Calculated properties

Q: What does r²SCAN+rVV10 give for the band of the Si-H stretch of SiH2 bonded to two Si (the higher in wavenumber of 2 such; one mode per cell) at the reacting site before the step H* + H* → H2(g) (with both atoms from the first of two neighbouring top atoms that aren't dimerised (SiH-H and GeH-H); each site atom also has an outer H) on H-terminated Si(001)-(2×1) (2.4 nm² cell)?
A: The mean internuclear distance r of the bonds taking part in the stretch is 1.486 Å and the axial component of the bond's Cartesian interatomic force constant is 16.4 eV/Å².

Q: What does r²SCAN+rVV10 give for the band of the O-H stretch of OH bonded to Si (2 modes per cell) on amorphous SiO2 surface model (OH coverage = 4.1 nm⁻²) (1.5 nm² cell) (remark: one small patch, and a learned potential made the glass)?
A: The mean internuclear distance r of the bonds taking part in the stretch is 0.959 Å and the axial component of the bond's Cartesian interatomic force constant is 50.8 eV/Å².